Computed values

Task: estimate the transition-state theory on r2SCAN+rVV10 result for one HF molecule in a-C:H (36 at.% H, C₉₆H₅₄) (at the bottleneck of one cell, 27-membered C ring, centered 1.53 Å from the nearest atom of the unperturbed glass, shortest contact H–H 1.69 Å) (remark: not checked against measurements; the glass is a bond-switching model; may hold only below about 10^2 Pa; uncertain by an order of magnitude or more; a real film may be far more permeable).
Answer: log₁₀ gas permeability in mol·m/(m²·s·Pa), that cell, dilute limit, 25 °C -26.3

Task: estimate the transition-state theory on r2SCAN on r2SCAN+rVV10 geometries result for one HF molecule in a-SiC:H with 42 at.% H (modeled as Si₄₀C₄₄H₆₀) (remark: not checked against measurements; the glass is a bond-switching model; may hold only below about 10^4 Pa; uncertain by an order of magnitude or more; a real film may be far more permeable).
Answer: 5-cell median of log₁₀ permeability at 25 °C in the dilute limit, with permeability in mol·m/(m²·s·Pa) -29.6

Task: estimate the transition-state theory on r2SCAN on r2SCAN+rVV10 geometries result for one H2 molecule in Si₃₂P₄O₇₄ model of phosphosilicate glass with one phosphorus atom per eight silicon atoms (remark: not checked against measurements; the glass is a bond-switching model; uncertain by an order of magnitude or more; a real film may be far more permeable).
Answer: 5-cell median of log₁₀ permeability at 25 °C in the dilute limit, with permeability in mol·m/(m²·s·Pa) -22.2, 5-cell median of log₁₀ permeability at 200 °C in the dilute limit, with permeability in mol·m/(m²·s·Pa) -18.9, 5-cell median of log₁₀ permeability at 400 °C in the dilute limit, with permeability in mol·m/(m²·s·Pa) -17.1 and 5-cell median of log₁₀ permeability at 900 °C in the dilute limit, with permeability in mol·m/(m²·s·Pa) -15.3

Task: estimate the transition-state theory on r2SCAN+rVV10 result for one HCl molecule in amorphous SiO₂ containing one OH for every six silicon atoms (simulated as Si₃₆O₇₅H₆) (remark: not checked against measurements; the glass is a bond-switching model; uncertain by an order of magnitude or more; a real film may be far more permeable; in some cells the top is approximate, as no saddle converged, or a lower path may be missing).
Answer: 5-cell median of log₁₀ permeability at 200 °C in the dilute limit, with permeability in mol·m/(m²·s·Pa) -23.3 and 5-cell median of log₁₀ permeability at 400 °C in the dilute limit, with permeability in mol·m/(m²·s·Pa) -20.8

Q: What does transition-state theory on r2SCAN+rVV10 give for one CH4 molecule in Si₂₈B₆P₄O₇₅ model of BPSG with three B and two P for every 14 Si (at the diffusion bottleneck of one supercell, ring containing 4 Si, 1 B, 2 P and 7 O, centred 1.94 Å from the nearest atom of the undistorted network, closest approach H···O 2.14 Å) (remark: not checked against measurements; the glass is a bond-switching model; uncertain by an order of magnitude or more; a real film may be far more permeable)?
A: The log₁₀ gas permeability in mol·m/(m²·s·Pa), that cell, dilute limit, 25 °C is -52.7, the log₁₀ gas permeability in mol·m/(m²·s·Pa), that cell, dilute limit, 200 °C is -39.0, the log₁₀ gas permeability in mol·m/(m²·s·Pa), that cell, dilute limit, 400 °C is -32.0 and the log₁₀ gas permeability in mol·m/(m²·s·Pa), that cell, dilute limit, 900 °C is -24.9.

Q: What does transition-state theory on r2SCAN+rVV10 give for one NH3 molecule in amorphous SiO2 of ordinary density, built by bond switching (at one cell's bottleneck, in a ring of 7 Si and 7 O atoms, centred 1.94 Å from the nearest atom of the undisturbed glass, closest contact H to O 1.79 Å) (remark: not checked against measurements; the glass is a bond-switching model; uncertain by an order of magnitude or more; a real film may be far more permeable)?
A: The log₁₀ gas permeability in mol·m/(m²·s·Pa), that cell, dilute limit, 200 °C is -20.5, the log₁₀ gas permeability in mol·m/(m²·s·Pa), that cell, dilute limit, 400 °C is -19.2 and the log₁₀ gas permeability in mol·m/(m²·s·Pa), that cell, dilute limit, 900 °C is -17.8.

Q: What does transition-state theory on r2SCAN+rVV10 give for one H2O molecule in Ta₂O₅ glass (in the ring of 7 Ta and 7 O forming one cell's limiting constriction, whose centre lies 1.98 Å from the nearest atom of the undistorted network, shortest contact 1.80 Å for H···O) (remark: not checked against measurements; a learned potential made the glass; bonds of the glass change; may hold only below about 10^-4 Pa; for the intact gas, which may also react with the glass; one of the path's saddles is unconfirmed, so the barrier may be too low; a lower path may be missing; uncertain by an order of magnitude or more; a real film may be far more permeable)?
A: The log₁₀ gas permeability in mol·m/(m²·s·Pa), that cell, dilute limit, 25 °C is -32.8.

Task: estimate the transition-state theory on r2SCAN+rVV10 result for one HCl molecule in FSG dielectric (SiOF) with [F] = 7 at.% (Si₃₆F₈O₆₈) (in the ring of 11 Si and 11 O forming one cell's limiting constriction, whose centre lies 1.74 Å from the nearest atom of the undistorted network, shortest contact 1.82 Å for H···O) (remark: not checked against measurements; the glass is a bond-switching model; uncertain by an order of magnitude or more; a real film may be far more permeable).
Answer: log₁₀ gas permeability in mol·m/(m²·s·Pa), that cell, dilute limit, 200 °C -26.7, log₁₀ gas permeability in mol·m/(m²·s·Pa), that cell, dilute limit, 400 °C -23.3 and log₁₀ gas permeability in mol·m/(m²·s·Pa), that cell, dilute limit, 900 °C -19.7

Task: estimate the transition-state theory on r2SCAN+rVV10 result for one HF molecule in organosilicate glass (SiCOH) with two methyl groups to three Si (modelled as Si27C18O45H54) (at one cell's bottleneck, centred 2.43 Å from the nearest atom of the undisturbed glass, closest contact H to H 2.20 Å) (remark: not checked against measurements; the glass is a bond-switching model; may hold only below about 10^3 Pa; a lower path may be missing; uncertain by an order of magnitude or more; a real film may be far more permeable).
Answer: log₁₀ gas permeability in mol·m/(m²·s·Pa), that cell, dilute limit, 25 °C -9.9

Q: What does transition-state theory on r2SCAN+rVV10 give for one H2O molecule in silicon (amorphous, hydrogenated, 10 at.% H, cell formula H₁₂Si₁₀₈) (at the bottleneck of one cell, 16-membered Si ring, centered 1.42 Å from the nearest atom of the unperturbed glass, shortest contact H–H 1.39 Å) (remark: not checked against measurements; a learned potential made the glass; for the intact gas, which may also react with the glass; one of the path's saddles is unconfirmed, so the barrier may be too low; uncertain by an order of magnitude or more; a real film may be far more permeable)?
A: The log₁₀ gas permeability in mol·m/(m²·s·Pa), that cell, dilute limit, 200 °C is -26.5 and the log₁₀ gas permeability in mol·m/(m²·s·Pa), that cell, dilute limit, 400 °C is -23.1.

Q: What does transition-state theory on PBE0-D3(BJ) on r2SCAN+rVV10 geometries give for one NH3 molecule in organosilicate glass (SiCOH) with CH2 as a quarter of its bridges (modelled as Si32C16O48H32) (remark: not checked against measurements; the glass is a bond-switching model; may hold only below about 10^4 Pa; uncertain by an order of magnitude or more; a real film may be far more permeable; in some cells a lower path may be missing, or the top is approximate, as no saddle converged, or what the saddle joins is unconfirmed)?
A: The 5-cell median of log₁₀ permeability at 25 °C in the dilute limit, with permeability in mol·m/(m²·s·Pa) is -21.2.

Q: What does transition-state theory on r2SCAN+rVV10 give for one HCl molecule in a-SiOCN (11 at.% H, Si₄₀O₄₀N₁₈C₁₀H₁₄ supercell) (at the diffusion bottleneck of one supercell, ring containing 10 Si, 3 C, 2 N and 5 O, centred 2.26 Å from the nearest atom of the undistorted network, closest approach H···O 1.34 Å) (remark: not checked against measurements; the glass is a bond-switching model; may hold only below about 10^3 Pa; for the intact gas, which may also react with the glass; uncertain by an order of magnitude or more; a real film may be far more permeable)?
A: The log₁₀ gas permeability in mol·m/(m²·s·Pa), that cell, dilute limit, 25 °C is -35.1.